Computed values

With r²SCAN, we obtain for Ti2W2AlC3 (P-6m2) a heat of formation of -0.50 eV atom⁻¹.

With r²SCAN, we obtain for orthorhombic zirconium tungsten rhenium silicide Zr₅W₃Re₄Si₆ (Amm2, orthorhombic) a heat of formation of -0.66 eV atom⁻¹.

Calculations on spinel Sn3N4 (Fd-3m) with r²SCAN yield a heat of formation of 0.09 eV atom⁻¹.

Calculations on trigonal gold bismuth antimonide Au₅Bi₂Sb₄ (P3̄m1, trigonal) with r²SCAN+D4 yield a heat of formation of 0.01 eV atom⁻¹.

With r²SCAN, we obtain for trigonal titanium(IV) oxide (P3̄m1, trigonal) a heat of formation of -3.15 eV atom⁻¹. In the lab, TiO2 (phase not stated) shows a formation enthalpy of -944 kJ/mol, or -3.261 eV/atom (298 K).

Calculations on hexagonal Nb₉As₂S₁₀ (P6̄2m, hexagonal) with B3LYP yield a heat of formation of -0.97 eV atom⁻¹.

Calculations on hexagonal Ta₂Si₂N₅ (P6₃/mmc, hexagonal) with r²SCAN yield a heat of formation of -1.23 eV atom⁻¹.

With r²SCAN, we obtain for WOs3Ir3 (P63/m) a heat of formation of -0.18 eV atom⁻¹.

With r²SCAN, we obtain for tetragonal titanium cobalt gallium hydride Ti₂Co₂Ga₁₀H (I4mm, tetragonal) a heat of formation of -0.23 eV atom⁻¹.

Calculations on tetragonal lithium magnesium rhodium fluoride LiMg₂RhF₈ (P4̄2₁m, tetragonal) with r²SCAN yield a heat of formation of -3.03 eV atom⁻¹.

Calculations on monoclinic Li₄CdIn₂GeTe₂S₆ (P2, monoclinic) with r²SCAN yield a heat of formation of -0.94 eV atom⁻¹.

Calculations on tetragonal cadmium germanium nitride (I4̄2d, tetragonal) with HSEsol yield a heat of formation of -0.08 eV atom⁻¹.

Calculations on monoclinic NaAg₁₆Hg₆RuSi₈O₃₂ (C2, monoclinic) with r²SCAN yield a heat of formation of -1.27 eV atom⁻¹.

Calculations on tetragonal thorium copper silicide ThCu₂Si₂ (I4/mmm, tetragonal) with r²SCAN yield a heat of formation of -0.60 eV atom⁻¹.

Calculations on TbTa3O9 (C2/m) with HSE06 yield a heat of formation of -3.11 eV atom⁻¹.

With r²SCAN+rVV10, we obtain for monoclinic Ga₈O₁₁F₂ (C2/m, monoclinic) a heat of formation of -2.21 eV atom⁻¹.